PBEsol run on orthorhombic TaY3O7 (No. 20) finished: average electron effective mass = 1.11 m_0